Simulation summary

formula & space group & system & method & remark & result \\
\hline
homogeneous gas reaction in which MoH(O)$_{2}$Br and SiH$_{4}$ swap ligands to yield MoH$_{2}$(O)$_{2}$ and SiH$_{3}$Br & - & - & CCSD(T)//ωB97X-D3(BJ) & not checked against measurements & H(products) − H(reactants) at 298 K 78.0 kJ/mol \\
amorphous In-Ga-Zn oxide (In:Ga:Zn = 3:2:1) & - & Zn atom (neighbours O at 2.03, 2.05, 2.07, 2.29 and 2.31 Å; H at 1.69 Å; nearest metal Zn at 2.77 Å; 1.69 Å from the defect) at an O vacancy holding one H (charge -1; as H on metal; the missing O was bonded to 1 In, 2 Ga and 1 Zn; nearest metals Ga at 1.8 Å, In at 1.9 Å, Ga at 2.3 Å, Zn at 2.3 Å and Ga at 3.5 Å) & HSE06 on r²SCAN geometries & such values missed their lab check; a learned potential made the glass; metals trap two of the electrons, and in HSE06 such forms are almost never as stable as charge +1 & ⁶⁷Zn NMR quadrupolar coupling parameter C_Q -7.7 MHz; quadrupolar asymmetry parameter η$_{Q}$ 0.79 \\
planar-constrained hexagonal h-ZnO with 16.7% of the cations replaced by Ca & - & zero stress, one Zn$_{40}$Ca$_{8}$O$_{48}$ special quasirandom structure (SQS) & HSE06 on r²SCAN+rVV10 geometries & not checked against measurements & VBM relative to wurtzite, aligned at the anions 0.06 eV; CBO with respect to the wurtzite phase (anion-aligned, positive if higher than in wurtzite) 0.02 eV \\
InAlP$_{2}$ & P$\bar{4}$m2 & Au$_{\mathrm{In}}$ & r2SCAN meta-GGA & - & Q$_{Bader}$(Au), q = +1 -0.11 e; Q$_{Bader}$(Au), q = -1 -0.16 e; Q$_{Bader}$(Au), q = -2 -0.22 e \\
Si-O bond-breaking step in the wet etch of Si(CH$_{3}$)(OH)$_{2}$-OSi(OH)$_{3}$ (low-k organosilicate glass cluster model) by aqueous HF with HCl & - & associative reaction path, 1 M etchant as a preformed complex, 3 added explicit waters & r²SCAN-D4/SMD//B3LYP-D4 & this method missed its lab check; in ωB97M-V/SMD it lies below a neighboring minimum, so is no barrier from that side & Gibbs energy ΔG at 25 °C of transition state 3 (silicon–oxygen bond cleavage accompanied by hydrogen transfer) referenced to infinitely separated reactants 33.8 kJ/mol \\
F-43m ZnTe containing 5.6×10²⁰ cm⁻³ of Ga_Zn defects (3.12% of Zn sites) & - & periodically repeated neutral impurity, at the pure host's r2SCAN+rVV10 lattice constants, SOC not included & r2SCAN meta-GGA & not checked against measurements; its carriers are neither clearly free nor bound & total magnetization per dopant atom 0.95 μB; Ga magnetic moment 0.24 μB; magnetic moment on the ligands of Ga 0.38 μB \\
Ni(C$_{2}$H$_{5}$)Cl* → Ni(C$_{2}$H$_{4}$)Cl* + H* on the Al-terminated Ni$_{2}$Al$_{3}$(10$\bar{1}$1) surface & - & - & RPBE//rev-vdW-DF2 & the barrier may be too low, as DFT didn't follow the whole path & activation energy from the adsorbed reactant 0.40 eV \\
amorphous indium-gallium oxide (2:1 In:Ga) & - & Ga atom (bonded to 4 O; 2.76 Å from the defect) at interstitial H (charge -1; as a hydroxyl; nearest metals Ga at 2.4 Å, In at 2.6 Å, Ga at 2.8 Å, In at 3.0 Å and In at 3.1 Å) & HSE06 on r²SCAN geometries & such values missed their lab check; a learned potential made the glass; metals trap two of the electrons, and in HSE06 such forms are almost never as stable as charge +1 & NQCC C_Q for Ga-71 -17.1 MHz \\
C diffusion along the coincidence interface between Mo (110) and Ru (0001) & - & 15:16 surface unit cells, twist angle 24.7°, in-plane strain in Ru of 3% and 0.9% & RPBE & the same calculation in r2SCAN missed its lab check; an idealized interface & substitutional carbon energy relative to the most stable carbon state there 1.28 eV; ΔE(C_i) relative to the most stable C state there 0.00 eV \\
zircon-type HfSiO$_{4}$ & - & Cu$_{\mathrm{i}}$ & r2SCAN meta-GGA & this charge state isn't settled & distance between Cu and its nearest neighbor O in the -3 charge state 1.96 Å; distance between Cu and its nearest neighbor O in the -4 charge state 1.94 Å; distance between Cu and its nearest neighbor O in the -5 charge state 1.93 Å \\
gas-phase formation of In(NH$_{2}$)$_{2}$F and HF from In(NH$_{2}$)F$_{2}$ and NH$_{3}$ by protonolysis & - & - & collision-limit rate theory on ωB97M-V//ωB97X-D3(BJ) & this method missed its lab check on rates; no saddle was found, and the real rate may be far lower; the pair may be trapped as a complex & log10 of an upper limit on the reaction probability per collision at 100 °C in the high-pressure limit -6.2; log10 of an upper limit on the reaction probability per collision at 200 °C in the high-pressure limit -4.9; log10 of an upper limit on the reaction probability per collision at 300 °C in the high-pressure limit -4.0; log10 of an upper limit on the reaction probability per collision at 400 °C in the high-pressure limit -3.4 \\
PtAl$_{2}$ & Fm$\bar{3}$m & hafnium diffusing by the vacancy mechanism, occupying the Al lattice site, associated with a missing Al atom & r2SCAN meta-GGA & - & hafnium Bader net charge in the minimum-energy state 1.78 e; μ(Hf) in the lowest-energy state 0 μB; ground-state relaxation volume 2.0 Å3; shortest Hf–Pt interatomic distance in the most stable configuration 2.58 Å; shortest Hf–Al interatomic distance in the most stable configuration 3.00 Å \\
bare ZnO(10$\bar{1}$0) in the wurtzite structure & - & ordered monolayer of the phosphonic acid C10H6F17O3P (R-PO(OH)2 → RPO3H* + H*, R = 1H,1H,2H,2H-perfluorodecyl, H* on a surface anion), molecules packed at 2.39 per nm², 2 to a cell & BEEF-vdW on rev-vdW-DF2 geometries & this kind of calculation missed its lab check; such changes were mostly too negative & ΔΦ (vacuum level shift, no band bending) 0.30 eV \\
diamond (C) & - & V$_{\mathrm{C}}$-O$_{\mathrm{C}}$ associate, total magnetization (μB): 3 for q = -1, 2 for q = -2 & r2SCAN meta-GGA & the spin is unsure; such energies were too low in their lab check & vertical excitation energy from the defect level to the CBM, initial charge state -2 0.25 eV; vertical emission energy for radiative capture of a hole by the defect in charge state -2 4.11 eV \\
transition state of the gas-phase reaction MoH2Cp2 + SiH(OSiH3)3 → MoH(Si(OSiH3)3)Cp2 + H2 & - & singlet path; second reactant: a molecular model of a hydride; surface modeled: silica & ωB97X-D3(BJ) & - & forming H-H bond distance 0.77 Å; Mayer bond order of the forming H-H bond 0.86 \\
GaAs & F-43m & Ga vacancy at the As core of the Lomer edge dislocation, Burgers vector 1/2⟨110⟩, line along ⟨110⟩, glide plane (001), core structure: 5/7 ring, one defect per 16.0 Å of line & dielectric-dependent r²SCAN hybrid on r²SCAN geometries & the same calculation in r2SCAN missed its lab check in Si; includes the potential of a charged line, which depends on the cell; the crystal between the cell's cores is strongly sheared & defect–dislocation binding energy (>0 attractive), Fermi level 47% up the band gap, core charge -1, bulk charge -2 1.84 eV \\
amorphous InGaZnO_x (In/Ga/Zn molar ratio 4/1/1) & - & In atom (bonded to 5 O; 3.93 Å from the defect) at an O vacancy (charge +2; the missing O was bonded to 4 In; nearest metals In at 2.0 Å, In at 2.6 Å, In at 2.6 Å, In at 2.7 Å and In at 3.6 Å) & r2SCAN meta-GGA & such values missed their lab check, which had only other elements; a learned potential made the glass; includes a lasting rearrangement of the glass & indium-115 quadrupolar coupling C_Q 340 MHz; quadrupolar asymmetry parameter η$_{Q}$ 0.69 \\
monoclinic Ga$_{2}$O$_{3}$ & - & C$_{\mathrm{O}}$, O site of threefold coordination with two tetrahedrally coordinated Ga neighbors, -1 charge state, 1 unpaired e⁻, without free-carrier scattering, defect density 1×10^20 cm^-3 & HSE06 (partly with r²SCAN force constants) + T-matrix and Boltzmann transport & the same calculation in r2SCAN missed its lab check on dopants that give free carriers; leaves out scattering by the defect's spin or reorientation & average phonon-defect scattering rate at 1.5 THz due to the mass difference only 0.0011 ns⁻¹; average phonon-defect scattering rate at 2 THz due to the mass difference only 0.0041 ns⁻¹; average phonon-defect scattering rate at 3 THz due to the mass difference only 0.016 ns⁻¹; average phonon-defect scattering rate at 4 THz due to the mass difference only 0.060 ns⁻¹; average phonon-defect scattering rate at 6 THz due to the mass difference only 0.91 ns⁻¹ \\
amorphous InGaZnO_x (In/Ga/Zn molar ratio 1/2/1) & - & Ga atom (bonded to 4 O at 1.81 to 1.89 Å), quenched sample no. 7, free of defects & r2SCAN meta-GGA & such values missed their lab check; a learned potential made the glass & NQCC C_Q for Ga-71 19.5 MHz; quadrupolar asymmetry parameter η$_{Q}$ 0.64 \\
β-Si3N4(0001) with 6.0 NH2 and 6.0 NH per nm² & - & reaction N-AlEt2* + NH3 + NH3 → N-AlEt(NH2)* + C2H6 + NH3 (co-reactant's ligand exchange; following N-H* + AlEt3 → N-AlEt2* + C2H6; the grafted Al is bonded to one N and two NH2 of the surface), 1.50 nm² cell & HSE06-D3(BJ)//r²SCAN+rVV10 & - & energy of the slab's lowest unoccupied state relative to the vacuum level after reaction and removal of any gas-phase product -0.88 eV \\
aminated m-HfO$_{2}$(001) surface with bridging NH$_{2}$ and bridging OH coverages of 3.8 and 3.8 nm⁻², respectively & - & surface N atom (bonded to 2 H and Hf, and to O of the adsorbate; donating an H bond to O; 0.8 Å above the adsorbate-free surface's top heavy atom) beside intact adsorbed O3, surface coverage 0.95 nm⁻² & HSE06 ΔSCF on r²SCAN+rVV10 geometries & its lab check passed, but had no case like this; the surface is metastable, as it has a lower form; at best metastable, as a reacted form is lower; a bond of the surface opens & E$_{B}$(N 1s) (adsorbate-free surface E$_{vac}$ = 0, calibrated to one experimental line) 405.56 eV \\
O-vacancy defect near the Hf$_{0.5}$Zr$_{0.5}$O$_{2}$(100) (orthorhombic)/Al$_{2}$O$_{3}$ (amorphous) interface & - & depth 2.8 Å into o-Hf$_{0.5}$Zr$_{0.5}$O$_{2}$ measured from interface 2, 2 Hf + 2 Zr coordination & HSE06 hybrid DFT & one site in one model; this method missed its lab check & (-1/-2) charge transition level above the VBM of orthorhombic Hf$_{0.5}$Zr$_{0.5}$O$_{2}$ 5.45 eV; E$_{C}$ − ε(-1/-2) for orthorhombic Hf$_{0.5}$Zr$_{0.5}$O$_{2}$ 0.11 eV; (-1/-2) charge transition level above the a-Al$_{2}$O$_{3}$ VBM 4.92 eV; (-1/-2) charge transition level below the CBM of amorphous Al$_{2}$O$_{3}$ 0.51 eV \\
α-quartz SiO$_{2}$ & - & Re$_{\mathrm{Si}}$, charge +1, spin 1, about C2 symmetry, nucleus: Si with 4 O at 1.59 to 1.66 Å, 3.24 Å from the atom with the most spin, mean of 2 alike & PBEsol on HSE06 geometries & the isotropic part lacks core polarization & ²⁹Si Fermi contact term -10.0 MHz; silicon-29 dipolar hyperfine coupling constant (A∥ − A$_{iso}$)/2 -1.07 MHz \\
rhombohedral BaTiO$_{3}$ & - & Pd$_{\mathrm{Ti}}$, μ$_{i}$ = μ$_{i}$(pure element) for every species & HSE06 hybrid DFT & a hybrid suits this metal reservoir poorly; not checked against measurements & formation energy ΔE$_{f}$ with the Fermi level at the center of the bandgap 8.96 eV; thermodynamically stable charge state at E$_{F}$ = E$_{VBM}$ + E$_{g}$/2 -2 e; E$_{form}$ at the VBM (q = 0) 9.39 eV; E$_{form}$ at the VBM (q = -2) 13.12 eV \\